Calculated properties

At the PBEsol level, NiAsS(010) [Pca2_1, orthorhombic] (film 16.8 angstroms in thickness) shows a surface energy σ of 0.81 J m-2.